First-principles data

Q: What does r2SCAN give for cadmium replacing indium (CdIn) (5-fold site) in BaIn2IrPd in Cmme, no. 67 (1 of 12 replaced)?
A: The mean density of states in a window of roughly ±0.4 eV centred on EF is 0.506 states/eV per atom.

Task: estimate the r2SCAN result for a neutral silicon vacancy defect (VSi) (5-fold site) in AlCa2Rh4Si3 in P-4m2, no. 115 (40-atom host supercell).
Answer: mean density of states in a window of roughly ±0.4 eV centred on EF 0.396 states/eV per atom

Task: estimate the HSE06 result for Na substituting for Mn (next to 3 Al and 9 Mn) in γ2-Mn5Al8 in R3m (1 in 10).
Answer: mean density of states in a window of roughly ±0.4 eV centred on EF 0.398 states/eV per atom, spin polarization near the Fermi level -26.88 % and largest atomic spin magnetic moment 4.037 μ_B

Task: estimate the r2SCAN result for Pt substituting for Rh in MgRh2In in Fm-3m (1 in 16).
Answer: mean density of states in a window of roughly ±0.4 eV centred on EF 0.301 states/eV per atom

Q: What does OFR2 give for a neutral molybdenum vacancy defect (VMo) (13-fold site) in Ge6Hf5Mo5 in P321, no. 150 (32-atom host supercell)?
A: The mean density of states in a window of roughly ±0.4 eV centred on EF is 0.627 states/eV per atom.

Task: estimate the BEEF-vdW result for a neutral palladium antisite on the lanthanum site (PdLa) in LaPd7 in Fm-3m, no. 225 (32-atom host supercell) (remark: doubtful).
Answer: mean density of states in a window of roughly ±0.4 eV centred on EF 1.303 states/eV per atom

Q: What does r2SCAN give for Br2Cl2CuInTl in Cmcm, no. 63?
A: The mean density of states in a window of roughly ±0.4 eV centred on EF is 0.417 states/eV per atom.

Q: What does vdW-DF2 give for lead replacing cobalt (PbCo) in Heusler AlCo2Nb in Fm-3m, no. 225 (1 of 16 replaced)?
A: The mean density of states in a window of roughly ±0.4 eV centred on EF is 0.666 states/eV per atom, the spin polarization near the Fermi level is -18.81 %, the net μ_spin per cell is 14.56 μ_B and the largest atomic spin magnetic moment is 1.030 μ_B.